When Ba2AlTe3O12 in R-3m is calculated with r2SCAN meta-GGA, the colour CIELAB (L*) is 33, the colour CIELAB (a*) is -2, the colour CIELAB (b*) is -8 and the colour CIELAB (C*) is 8. When La2GaSb4 in No. 115 is calculated with r2SCAN+rVV10, the colour CIELAB (L*) is 74, the colour CIELAB (a*) is -3, the colour CIELAB (b*) is -2 and the colour CIELAB (C*) is 3. When HfAu6Zn in No. 12 is calculated with r2SCAN meta-GGA, the colour CIELAB (L*) is 81, the colour CIELAB (a*) is 1, the colour CIELAB (b*) is 4 and the colour CIELAB (C*) is 4. We ran r2SCAN meta-GGA on NiIrZnGa in No. 216 and found that its colour CIELAB (L*) is 78, its colour CIELAB (a*) is 0.00, its colour CIELAB (b*) is 4 and its colour CIELAB (C*) is 4. We ran r2SCAN meta-GGA on Y2MgRh2 in No. 71 and found that its colour CIELAB (L*) is 74, its colour CIELAB (a*) is 3, its colour CIELAB (b*) is 1 and its colour CIELAB (C*) is 3. When Zr3CTe3 in No. 11 is calculated with r2SCAN meta-GGA, the colour CIELAB (L*) is 68, the colour CIELAB (a*) is 2, the colour CIELAB (b*) is 2 and the colour CIELAB (C*) is 3. We ran r2SCAN meta-GGA on Mg4Sn2Bi in No. 11 and found that its colour CIELAB (L*) is 84, its colour CIELAB (a*) is 0.00, its colour CIELAB (b*) is 0.00 and its colour CIELAB (C*) is 1. We ran r2SCAN meta-GGA on Mg6ZnIn2 in No. 189 and found that its colour CIELAB (L*) is 92, its colour CIELAB (a*) is 0.00, its colour CIELAB (b*) is -1 and its colour CIELAB (C*) is 1. We ran r2SCAN meta-GGA on CaMgTl2 in No. 225 and found that its colour CIELAB (L*) is 93, its colour CIELAB (a*) is -6, its colour CIELAB (b*) is 29 and its colour CIELAB (C*) is 30. When TaNb6Mo2 in No. 12 is calculated with r2SCAN meta-GGA, the colour CIELAB (L*) is 80, the colour CIELAB (a*) is 1, the colour CIELAB (b*) is 0.00 and the colour CIELAB (C*) is 1. We ran r2SCAN meta-GGA on CaMgAg2Al2 in No. 164 and found that its colour CIELAB (L*) is 80, its colour CIELAB (a*) is 5, its colour CIELAB (b*) is -8 and its colour CIELAB (C*) is 9. We ran r2SCAN meta-GGA on Co6Zn2CN in No. 123 and found that its colour CIELAB (L*) is 76, its colour CIELAB (a*) is -2, its colour CIELAB (b*) is 9 and its colour CIELAB (C*) is 9.